DFT results

Q: What does HISS give for the (010) facet of MoTaSi (Ima2) (9.0 Å thick film)?
A: The density of electronic states g(E) within roughly 0.2 eV on either side of the Fermi level is 0.682 states/eV per atom.

Task: estimate the rVV10 result for P substituting for Se (next to 3 Mo) in TiMo3Se6Te2 (Imm2) (1 in 12).
Answer: substitution energy E_sub 0.97 eV

Q: What does PBEsol give for a (10-10) film of MgScCu2 (about 11 Å thick (on the ordered crystal's own axes), with Ag for the outermost Cu)?
A: The nearest-neighbor distance averaged over all atoms is 2.571 Å, the thickness between the outermost atoms is 10.50 Å and the nearest-neighbour separation between a substitutional atom and the host film is 2.674 Å.

Task: estimate the HSE06 result for NiCoSrP2 (I-4m2).
Answer: computed energy band gap 0.00 eV

Task: estimate the N12 result for the (010) facet of In8Au3Pd2 (Cmmm) (13.0 Å thick film) (remark: doubtful).
Answer: density of electronic states g(E) within roughly 0.2 eV on either side of the Fermi level 0.407 states/eV per atom

Task: estimate the PBEsol result for ordered Sn2HgS1.5Te1.5 (Pm).
Answer: heat of formation -0.27 eV atom⁻¹

Task: estimate the HSE06 result for the (001) facet of Ga6Ti5Hf (Immm) (11.9 Å thick film).
Answer: density of electronic states g(E) within roughly 0.2 eV on either side of the Fermi level 0.590 states/eV per atom

Q: What does MGGAC give for the (11-20) facet of AlGaPdLa (R3m) (6.4 Å thick film)?
A: The density of electronic states g(E) within roughly 0.2 eV on either side of the Fermi level is 0.799 states/eV per atom.

Task: estimate the r²SCAN+SOC result for Ga3PdRh2Sc3 (P-62m) (remark: doubtful).
Answer: density of electronic states g(E) within roughly 0.2 eV on either side of the Fermi level 0.598 states/eV per atom

Q: What does r2SCAN give for Ta_Hf in ordered Hf0.5Zr0.5As0.5P0.5 (P-3m1) (1-in-8 replacement)?
A: The cell parameter a is 3.732 Å, the lattice parameter c is 12.57 Å, the average distance from the impurity site to the 6 nearest atoms is 2.627 Å and the atomic volume change ΔΩ/Ω0 is -0.716 %.

Task: estimate the r²SCAN+rVV10 result for a sheet of MoSTe (Imm2) (2 layers thick).
Answer: cleavage energy Ecl 0.34 J/m^2

Q: What does optB88-vdW give for Sb_S in ordered Mg0.25Hg0.25Zn0.5S (I-42m) (1-in-16 replacement) (remark: doubtful)?
A: The total spin magnetic moment of the cell is 0.321 μ_B and the maximum site-projected spin moment is 0.150 μ_B.

Q: What does r2SCAN give for neutral v_Pd (site 2 of 4) in Pd9VTa2 (P4/mmm) (supercell size: 24 atoms) (remark: not the ground state)?
A: The mean outward relaxation of the nearest neighbours around the defect is -0.035 Å and the largest displacement of a host atom is 0.067 Å.

Q: What does r2SCAN give for Cd2Sc25N27 (I4/mmm) (middle one of the dopant pairs)?
A: The density of electronic states g(E) within roughly 0.4 eV on either side of the Fermi level is 0.176 states/eV per atom and the pair interaction energy E_int (negative values indicate attraction) is 0.100 eV.

Q: What does LDA give for N_C in tetragonal yttrium dicarbide (1-in-16 replacement)?
A: The density of electronic states g(E) within roughly 0.4 eV on either side of the Fermi level is 0.263 states/eV per atom.

Task: estimate the EV93 result for the (110) facet of AlRh4 (I4/m) (16.9 Å thick film).
Answer: computed energy band gap 0.00 eV